Computed values

Within ωB97X-D3(BJ), gaseous PH2(OiPr) (name: isopropoxyphosphine) is found to have a net atomic charge of phosphorus in the Hirshfeld scheme of 0.13 e, a q$_{Hirshfeld}$ of each terminal H on the central P of -0.03 e and a Hirshfeld charge on the isopropoxide ligand of -0.08 e. Within ωB97X-D3(BJ), gaseous POBr2 (name: dibromooxophosphorus) is found to have a net atomic charge of phosphorus in the Hirshfeld scheme of 0.34 e, a net atomic charge of oxygen in the Hirshfeld scheme of -0.32 e, a Hirshfeld charge per Br atom of -0.01 e, a Hirshfeld spin population on the P atom of 0.45, a Hirshfeld spin population on the O atom of 0.21 and a Hirshfeld spin on each Br of 0.17. gaseous P(SH)2 (name: bis(sulfanyl)phosphorus) was studied in ωB97X-D3(BJ), where its net atomic charge of phosphorus in the Hirshfeld scheme equals 0.02 e, its Hirshfeld charge on each SH ligand equals -0.01 e, its Hirshfeld spin population on the P atom equals 0.70 and its Hirshfeld spin population on each sulfanyl ligand equals 0.15. Within ωB97X-D3(BJ), gaseous P(CF3) (name: (trifluoromethyl)phosphorus) is found to have a net atomic charge of phosphorus in the Hirshfeld scheme of 0.12 e, a Hirshfeld (stockholder) charge of the trifluoromethyl moiety of -0.12 e, a Hirshfeld spin population on the P atom of 1.82 and a spin population on CF₃ (Hirshfeld) of 0.17. Within ωB97X-D3(BJ), gaseous PMe2(SMe)⁻ (doublet, anion of: (methanethiolato)dimethylphosphine) (remark: the ion is at best metastable) is found to have a net atomic charge of phosphorus in the Hirshfeld scheme of -0.11 e, a q$_{Hirshfeld}$ per Me ligand of -0.15 e, a Hirshfeld charge on the methanethiolato ligand of -0.59 e, a Hirshfeld spin population on the P atom of 0.58, a Hirshfeld spin population on each methyl ligand of 0.05 and a Hirshfeld spin population on the methanethiolato ligand of 0.30. gaseous PMe2(NCO) (name: (isocyanato)dimethylphosphine) was studied in ωB97X-D3(BJ), where its net atomic charge of phosphorus in the Hirshfeld scheme equals 0.20 e, its q$_{Hirshfeld}$ per Me ligand equals -0.01 e and its Hirshfeld charge on the isocyanato ligand equals -0.19 e. gaseous PH2(OtBu)⁺ (doublet, cation of: (tert-butoxy)phosphine) was studied in ωB97X-D3(BJ), where its net atomic charge of phosphorus in the Hirshfeld scheme equals 0.54 e, its q$_{Hirshfeld}$ of each terminal H on the central P equals 0.09 e, its Hirshfeld charge q(OtBu) equals 0.30 e, its Hirshfeld spin population on the P atom equals 0.65, its Hirshfeld spin population on each terminal H atom bonded to the central P equals 0.05 and its Hirshfeld spin on the OC(CH3)3 fragment equals 0.24. gaseous PHF⁺ (singlet, cation of: fluorohydridophosphorus) was studied in ωB97X-D3(BJ), where its net atomic charge of phosphorus in the Hirshfeld scheme equals 0.89 e, its net atomic charge of hydrogen in the Hirshfeld scheme equals 0.08 e and its net atomic charge of fluorine in the Hirshfeld scheme equals 0.03 e. Within ωB97X-D3(BJ), gaseous PMe (name: methylphosphorus) is found to have a net atomic charge of phosphorus in the Hirshfeld scheme of 0.03 e, a q$_{Hirshfeld}$(CH₃) of -0.03 e, a Hirshfeld spin population on the P atom of 1.80 and a sum of Hirshfeld atomic spin populations over the methyl ligand of 0.20. Within ωB97X-D3(BJ), gaseous P(NH2)3⁺ (doublet, cation of: triaminophosphine) is found to have a net atomic charge of phosphorus in the Hirshfeld scheme of 0.51 e, a q$_{Hirshfeld}$ per amido ligand of 0.17 e, a Hirshfeld spin population on the P atom of 0.53 and an integrated Hirshfeld spin density on each amido ligand of 0.16. gaseous P(OEt)⁻ (doublet, anion of: ethoxophosphorus) was studied in ωB97X-D3(BJ), where its net atomic charge of phosphorus in the Hirshfeld scheme equals -0.62 e, its Hirshfeld charge on the ethoxy ligand equals -0.39 e, its Hirshfeld spin population on the P atom equals 0.86 and its net Hirshfeld spin of the OC2H5 fragment equals 0.14. Within ωB97X-D3(BJ), gaseous POCl3 (name: phosphoryl chloride) is found to have a net atomic charge of phosphorus in the Hirshfeld scheme of 0.39 e, a net atomic charge of oxygen in the Hirshfeld scheme of -0.36 e and a Hirshfeld charge per Cl atom of -0.01 e. Within ωB97X-D3(BJ), gaseous P(OEt)⁺ (doublet, cation of: ethoxophosphorus) is found to have a net atomic charge of phosphorus in the Hirshfeld scheme of 0.69 e, a Hirshfeld charge on the ethoxy ligand of 0.31 e, a Hirshfeld spin population on the P atom of 0.84 and a net Hirshfeld spin of the OC2H5 fragment of 0.16.